Simulation summary

MS2 predicts that AlSbSe (P21/m) (remark: doubtful: it includes the strain energy of another functional's geometry) has a formation energy of -0.5 eV per atom.
PET-OMat-S (machine-learned potential) gives orthorhombic osmium diboride (Pmmn, No. 59) a formation energy of -0.2 eV per atom.
DFT (LDA) predicts that CdHgSTe (P3m1, No. 156) has a formation energy of -0.3 eV per atom.
DFT-PBEsol predicts that NpPSe (P4/nmm, No. 129) has a formation energy of -0.9 eV per atom.
DFT (LDA) predicts that Ba3SiSe (Imma, No. 74) has a formation energy of -1.0 eV per atom.
DFT (LDA) gives Ti4S5Se2Te (P3m1, No. 156) (remark: doubtful: it includes the strain energy of another functional's geometry) a formation energy of -1.2 eV per atom.
SCAN gives In2Ge (Fm-3m, No. 225) a formation energy of 0.1 eV per atom.
GAM gives C18H4I4N4S4 (P-1, No. 2) (remark: doubtful: it includes the strain energy of another functional's geometry) a formation energy of 0.1 eV per atom.
BEEF-vdW gives Sc2GeTe (P3m1, No. 156) (P3m1 ordering, 38% unlike pairs) (remark: doubtful: it includes the strain energy of another functional's geometry) a formation energy of -0.9 eV per atom.
HSE06+D3(BJ) gives C14N2H6TeSe (P1, No. 1) (remark: doubtful: the cell isn't fully relaxed) a formation energy of 0.1 eV per atom.
mBEEF predicts that Fr2AgCl6 (Fm-3m, No. 225) (remark: doubtful: it includes the strain energy of another functional's geometry) has a formation energy of -1.1 eV per atom.
MS-PBEl gives Co4AuSn5 (P4/mmm, No. 123) (remark: doubtful: it includes the strain energy of another functional's geometry) a formation energy of 0.1 eV per atom.
r²SCAN+D3(BJ) gives CaYLi2Sn2 (P-3m1, No. 164) a formation energy of -0.7 eV per atom.
DFT-HSE06 predicts that Zr2WC2 (P4/mbm) has a formation energy of -0.3 eV per atom.
MACE-MPA-0 (machine-learned potential) predicts that Lu4Sn3GeO14 (R-3m, No. 166) has a formation energy of -2.8 eV per atom.
DFT-r2SCAN predicts that AlGa3S4Br4 (Cm, No. 8) (remark: doubtful: it includes the strain energy of another functional's geometry) has a formation energy of -1.1 eV per atom.